crystal & space group & case & functional & remark & result \\
\hline
Fe$_{3}$Pt$_{4}$In & No. 47 & - & LDA & - & net moment 1.21 μB/atom \\
Ba$_{8}$AuAg$_{3}$ & No. 166 & neutral Au antisite on the Ag site, 24-atom cell, from the pure elements & AM05 & doubtful: it includes the strain energy of another functional's geometry & defect formation energy -1.05 eV \\
chalcopyrite CdGeP$_{2}$ & No. 122 & Nb atom occupying a Ge lattice site, 1 in 8 & PBEsol & - & net spin moment of the cell 1 μB; largest spin moment on one atom 0.462 μB \\
Zr$_{3}$InC & No. 221 & neutral In vacancy, 40-atom cell, from the pure elements & OFR2 & doubtful: it includes the strain energy of another functional's geometry & defect formation energy 3.93 eV \\
TiAl8 & I4/mmm & (100) surface, 8.6 Å film & r2SCAN & - & surface energy 1.05 J/m2 \\
MgCd$_{2}$Se$_{3}$ & No. 8 & As atom occupying a Se lattice site (site 2 of 6), 1 in 12 & PBEsol & doubtful: it relaxed to a cell whose proportions differ from the given one's by over 8% & calculated widest gap near the Fermi level 0.600 eV; calculated gap between filled and empty levels 0.000 eV \\
TaZn3 & P63/mmc & Nb substituting for Ta (site 2 of 2), 1 in 12 & HSE06 & - & density of states within about 0.4 eV of the Fermi level 0.256 states/eV per atom \\
NiAg2Al4 & I4mm & (100) surface, 7.1 Å film & HSEsol & doubtful: it includes the strain energy of another functional's geometry & surface energy 1.25 J/m2 \\
Pd$_{5}$Sn & No. 12 & Pt atom occupying a Pd lattice site (site 3 of 3), 1 in 30 & r2SCAN & - & substitution energy 0.13 eV \\
YZrZn$_{4}$ & No. 216 & - & r2SCAN & - & density of states within about 0.4 eV of the Fermi level 0.897 states/eV per atom \\
Ni$_{6}$SiSb & No. 123 & Bi atom occupying a Sb lattice site, 1 in 4 & PBEsol & - & substitution energy 1.32 eV \\
Hf2MnFe3 & R-3m & - & r2SCAN & - & calculated band gap 0.00 eV \\
Ta$_{6}$FeIr & No. 200 & - & PBEsol+DMFT & - & largest lasting moment of a d shell in the paramagnet 0.301 μB; largest instantaneous moment of a d shell 1.917 μB; mass enhancement of the quasiparticles 1.129 \\
MnFe$_{14}$Co & No. 65 & - & r2SCAN & - & density of states within about 0.4 eV of the Fermi level 0.697 states/eV per atom; spin polarisation near the Fermi level -56.87 %; largest spin moment on one atom 3.362 μB \\
tolovkite (IrSbS) & - & - & HSE06 & - & energy of formation -0.67 eV/atom \\
NbNiAs & No. 62 & - & r2SCAN+rVV10 & - & volume 14.0 Å³/atom \\
YInAlN$_{3}$ & No. 4 & - & WC & - & calculated widest gap near the Fermi level 1.961 eV; calculated gap between filled and empty levels 1.961 eV \\
Au$_{2}$SnTiTe$_{4}$ & No. 42 & - & r2SCAN & - & lattice constant a 8.950 Å; lattice constant b 9.595 Å; lattice constant c 12.22 Å; density 6.780 g/cm³; mean distance to the nearest neighbour 2.699 Å; mean distance from Au to its 4 nearest neighbours 2.762 Å \\
Ti$_{2}$SiGe$_{3}$ & No. 21 & neutral Ge antisite on the Si site, 36-atom cell & HSE06 & - & density of states within about 0.4 eV of the Fermi level 0.296 states/eV per atom \\
Y4SnTe4 & C2/m & Cd substituting for Y (next to 1 Sn and 5 Te), 12.5% Cd & r2SCAN & - & lattice constant a 14.75 Å; lattice constant b 4.334 Å; lattice constant c 10.87 Å; mean distance from the doped site to its 6 nearest neighbours 3.230 Å; change in volume per atom 0.045 % \\
ZrTiN & No. 59 & P atom occupying a N lattice site, 1 in 8 & HSE06 & - & substitution energy 2.50 eV \\
C$_{3}$N & No. 65 & - & rVV10 & doubtful & lattice constant c 6.316 Å \\
VAlO$_{3}$(110) surface & No. 11 & 10.4 Å film & r2SCAN & not the ground state & electron affinity 4.06 eV \\
SnZnCrSe$_{4}$ & No. 74 & - & PBEsol+DMFT & - & largest lasting moment of a d shell in the paramagnet 3.619 μB; largest instantaneous moment of a d shell 3.793 μB \\